Task: estimate the r2SCAN result for BaPtSbO6 in P312.
Answer: mean Bader atomic volume of barium 26.2 Å3, mean Bader atomic volume of platinum 12.1 Å3, mean Bader atomic volume of antimony 9.3 Å3 and mean Bader atomic volume of oxygen 15.4 Å3

Task: estimate the r2SCAN result for tetragonal Ca₂Pd₃AuGa₄ in P-4m2.
Answer: mean Bader atomic volume of calcium 14.2 Å3, mean Bader atomic volume of palladium 23.7 Å3, mean Bader atomic volume of gold 24.9 Å3 and mean Bader atomic volume of gallium 17.0 Å3

Task: estimate the r2SCAN+rVV10 result for monoclinic MgGe₂Br₆ in C2/m.
Answer: mean Bader atomic volume of magnesium 6.0 Å3, mean Bader atomic volume of germanium 17.5 Å3 and mean Bader atomic volume of bromine 35.7 Å3

Q: What does r2SCAN+U+rVV10 give for triclinic RbTl₂MnBr₆ in P1?
A: The mean Bader atomic volume of rubidium is 28.8 Å3, the mean Bader atomic volume of thallium is 32.3 Å3, the mean Bader atomic volume of manganese is 11.0 Å3 and the mean Bader atomic volume of bromine is 36.7 Å3.

Q: What does r2SCAN+rVV10 give for BiSn4S7 in Cm?
A: The mean Bader atomic volume of bismuth is 22.6 Å3, the mean Bader atomic volume of tin is 19.9 Å3 and the mean Bader atomic volume of sulfur is 27.0 Å3.

Task: estimate the r2SCAN result for monoclinic Hf₄Co₂In₅ in P2/m.
Answer: mean Bader atomic volume of hafnium 15.7 Å3, mean Bader atomic volume of cobalt 16.7 Å3 and mean Bader atomic volume of indium 24.4 Å3

Q: What does r2SCAN+rVV10 give for orthorhombic LiPa₂Br₁₁ in Ibam?
A: The mean Bader atomic volume of lithium is 4.7 Å3, the mean Bader atomic volume of protactinium is 19.2 Å3 and the mean Bader atomic volume of bromine is 40.1 Å3.

Q: What does r2SCAN give for cubic K₄NaCu₃F₁₂ in Im-3m?
A: The mean Bader atomic volume of potassium is 17.9 Å3, the mean Bader atomic volume of sodium is 7.2 Å3, the mean Bader atomic volume of copper is 7.9 Å3 and the mean Bader atomic volume of fluorine is 13.6 Å3.

Task: estimate the r2SCAN result for Ba2Rh2Ga3 in P21/c.
Answer: mean Bader atomic volume of barium 29.1 Å3, mean Bader atomic volume of rhodium 25.5 Å3 and mean Bader atomic volume of gallium 23.6 Å3

Q: What does r2SCAN give for tetragonal Nb₆FeRh in I4/mmm?
A: The mean Bader atomic volume of niobium is 16.4 Å3, the mean Bader atomic volume of iron is 15.3 Å3 and the mean Bader atomic volume of rhodium is 20.3 Å3.

Task: estimate the r2SCAN result for Cu2InSn2 in C2/c.
Answer: mean Bader atomic volume of copper 15.7 Å3, mean Bader atomic volume of indium 22.9 Å3 and mean Bader atomic volume of tin 25.2 Å3

Q: What does r2SCAN give for Sc4PdTe in Pnma?
A: The mean Bader atomic volume of scandium is 14.6 Å3, the mean Bader atomic volume of palladium is 35.8 Å3 and the mean Bader atomic volume of tellurium is 37.2 Å3.

Q: What does r2SCAN+rVV10 give for monoclinic RbGeH in P2₁/m?
A: The mean Bader atomic volume of rubidium is 30.6 Å3, the mean Bader atomic volume of germanium is 33.5 Å3 and the mean Bader atomic volume of hydrogen is 9.7 Å3.

Task: estimate the r2SCAN result for orthorhombic Rh₄Pt₃ in Imm2.
Answer: mean Bader atomic volume of rhodium 13.6 Å3 and mean Bader atomic volume of platinum 15.5 Å3

Task: estimate the r2SCAN result for PtCu3 in I4/mmm.
Answer: mean Bader atomic volume of platinum 17.7 Å3 and mean Bader atomic volume of copper 10.8 Å3

Task: estimate the r2SCAN+U result for monoclinic ZnMoF₅ in P2₁/c.
Answer: mean Bader atomic volume of zinc 9.5 Å3, mean Bader atomic volume of molybdenum 13.0 Å3 and mean Bader atomic volume of fluorine 14.6 Å3